DFT results

FeUBr6 (space group C2/m) by HSE → magnitude of the largest Fe magnetic moment within atomic spheres 3.65 Bohr magnetons, magnitude of the largest U magnetic moment within atomic spheres 1.93 Bohr magnetons
RbAg<sub>2</sub>MnCl<sub>8</sub> (space group P-1, triclinic) by HSE → magnitude of the largest Mn magnetic moment within atomic spheres 3.74 Bohr magnetons, magnitude of the largest Ag magnetic moment within atomic spheres 0.40 Bohr magnetons, magnitude of the largest Cl magnetic moment within atomic spheres 0.23 Bohr magnetons
KAgCrCl6 (space group C2) by HSE → magnitude of the largest Cr magnetic moment within atomic spheres 2.73 Bohr magnetons, magnitude of the largest Ag magnetic moment within atomic spheres 0.42 Bohr magnetons, magnitude of the largest Cl magnetic moment within atomic spheres 0.12 Bohr magnetons
TiVO<sub>4</sub> (space group P2<sub>1</sub>/c, monoclinic) by HSE → magnitude of the largest V magnetic moment within atomic spheres 0.81 Bohr magnetons